V_O in TiN(001)/m-HfO₂(010)/TiN(001) with 7.5 additional O/nm², interface 1, m-HfO₂ side, 4.6 Å from the electrode's surface plane, site bonded to 4 Hf, 9.4×10¹³ /cm² / DFT-HSE06 (remark: one site in one model; only metastable here) / charge state of the defect when the electrode sets the Fermi level 1 e / Bader electrons gained by the electrode from the defect 0.39 / closest Hf-Hf approach across the vacancy 3.38 angstrom
gas-phase dissociative electron attachment e⁻ + Ir(MeCp)(C4H6) → Ir(C4H6)⁻ + MeCp, ligand: butadiene / ωB97M-V//ωB97X-D3(BJ) (remark: not checked against measurements) / thermodynamic threshold energy at 0 K 4.48 eV
N-doped Si (Fd-3m, 9.2×10²⁰ cm⁻³, 1.85 at.% substitutional N), regular array of uncharged dopant atoms, r2SCAN-optimized cell of the undoped host, site point group 3m, spin-orbit effects omitted / TASK on r2SCAN geometries (remark: not checked against measurements; another form is close in energy, and other methods may prefer it) / N-projected weight of the conduction-band edge 2.3 % / energy of the minority-spin conduction band edge relative to the majority-spin edge 0.119 eV
the gas-phase ligand exchange Ir(acac)(CO)2 + AlI3 → IrI(CO)2 + Al(acac)I2, acac: acetylacetonate / transition-state theory with Eckart tunneling on PBE0-D3(BJ)//ωB97X-D3(BJ) (remark: not checked against measurements; in ωB97M-V at 300 °C it's limited by collisions, so only an upper bound; one step's saddle wasn't found in DFT; overstated, as the saddle lies below the reactants) / log10 of the bimolecular rate constant in cm³/(molecule·s) at 100 °C (high-pressure limit) -9.8 / log10 of the bimolecular rate constant in cm³/(molecule·s) at 200 °C (high-pressure limit) -9.7 / log10 of the bimolecular rate constant in cm³/(molecule·s) at 300 °C (high-pressure limit) -9.7 / log10 of the bimolecular rate constant in cm³/(molecule·s) at 400 °C (high-pressure limit) -10.1
thermally activated atomic layer deposition of NiSi₂ on the Si termination of NiSi₂(111) by alternating exposure to Ni(N,N,N',N'-tetramethylethylenediamine)Cl₂ and then Si₃H₈, doses: 10 Pa for 2 s then 100 Pa for 10 s, with 5 s purges, tmeda: tetramethylethylenediamine / a mean-field microkinetic model on RPBE//rev-vdW-DF2 (worse than guessing on published processes) (remark: this model missed its lab check; growth from the precursor alone may be false; the model has no sink for the precursor's carbon, so any that stays limits growth; some by-products' volatility is assumed; the precursor may be bound too weakly, as this method favours another spin; saturation is unsure, as dense layers rebuild the surface; no growth of NiSi2; that may be false, as this functional puts deposition too far uphill; not yet steady) / net growth per cycle (GPC) of Ni at 200 °C -0.015 atoms/nm² / net growth per cycle (GPC) of Si at 200 °C -0.017 atoms/nm² / net growth per cycle (GPC) of Ni at 300 °C -0.0069 atoms/nm² / net growth per cycle (GPC) of Si at 300 °C 0.00 atoms/nm² / net growth per cycle (GPC) of Ni at 400 °C 0.051 atoms/nm² / net growth per cycle (GPC) of Si at 400 °C 0.00 atoms/nm²
OH-terminated amorphous TiO₂ (4.1 OH nm⁻²), reaction O-[C3H9Si]* + Ti(NMe2)4 → O-Ti(NMe2)3* + [C3H9Si]NMe2 (Ti(NMe2)4 = tetrakis(dimethylamido)titanium) at a full inhibitor layer of (dimethylamino)trimethylsilane (bound by SiMe3(NMe2) + H* → SiC3H9* + C2H7N; 3.4 per nm²), less one molecule per cell,, in-plane cell area 1.46 nm², pressure of the gas 10 Pa / transition-state theory on optB88-vdW//r2SCAN+rVV10 (remark: not checked against measurements; one patch of a glass that a learned potential made; with estimated vibrations) / log10 of the net turnover frequency in s⁻¹ at 150 °C, neglecting competing reactions -19.0 / log10 of the net turnover frequency in s⁻¹ at 250 °C, neglecting competing reactions -16.2 / log10 of the net turnover frequency in s⁻¹ at 350 °C, neglecting competing reactions -14.3
the gas-phase dissociative ionization e⁻ + MoFCl → MoCl + F⁺ + 2 e⁻ / ωB97M-V//ωB97X-D3(BJ) (remark: not checked against measurements) / thermodynamic threshold energy at 0 K 22.53 eV
a-InGaZnO₄ at a low density of 4.75 g/cm³, In atom (bonded to 5 O at 1.97 to 2.47 Å), melt-quench model no. 1, without defects / HSE06 on r2SCAN geometries (remark: such values missed their lab check, which had only other elements; a learned potential made the glass) / ¹¹⁵In NMR quadrupolar coupling parameter C_Q -404 MHz
amorphous oxide of Ga and Zn in the atomic ratio 5:1, Ga atom (bonded to 4 O; 3.06 Å from the defect) at interstitial H (charge -1; as a hydroxyl; nearest metals Zn at 2.4 Å, Ga at 2.4 Å, Ga at 2.9 Å, Ga at 3.1 Å and Ga at 3.6 Å) / HSE06 on r2SCAN geometries (remark: such values missed their lab check; a learned potential made the glass; metals trap two of the electrons, and in HSE06 such forms are almost never as stable as charge +1; includes a lasting rearrangement of the glass) / quadrupole interaction constant C_Q of the ⁷¹Ga nucleus 21.3 MHz
reaction RhCp(CO)2* → RhCp(CO)* + CO* on Rh(111) precovered with 10.2 O per nm², slab area 1.57 × 10⁻¹⁴ cm² per cell / harmonic transition-state theory on RPBE//rev-vdW-DF2 (remark: may be too fast, as any rise to the separated fragments isn't counted) / log10(sr) at 300 °C, with sr the reactive sticking coefficient without blocking by the layer -10.6
aqueous cleavage of the Si-O bond of Si(OH)2(O⁻)-OSiH3 (a cluster model of SiO2 in an alkali) by HF2⁻, microsolvated by 3 extra waters, 1 mol/L etchant, associative route / r2SCAN-D4/SMD//B3LYP-D4 (remark: this method missed its lab check; the change with temperature is unreliable; continuum solvation is poor at so high a charge) / log10 of the Eyring rate constant per bond (s⁻¹) at 80 °C and 1 M etchant 4.2
sapphire (Al₂O₃), Si_Al, lowest-energy structure taken separately for each charge / DFT-HSE06 (remark: not checked against measurements) / charge-state -1 relaxation volume, Fermi level pinned to the valence band edge 9.3 Å³ / defect relaxation volume in charge state -1 at EF = E_CBM 1.1 Å³ / linear strain dependence of the formation energy under in-plane biaxial tension on (001), defect charge -1, Fermi level pinned at the valence band edge -375 meV/% / rate of change of formation energy with axial tensile strain, stress applied along [100] only, charge -1, electron chemical potential at the valence band maximum -131 meV/%